## monoclinic SnSi4Ge2C (Cm), (001) biaxial strain, ε = -3%
r2SCAN meta-GGA results
lattice parameter a: 12.08 angstrom
b: 3.626 angstrom
unit-cell parameter c: 6.852 angstrom
mass density: 4.350 g cm⁻³
average nearest-neighbor distance: 2.167 angstrom
shortest center-to-vertex distance in the Sn coordination polyhedron: 2.534 angstrom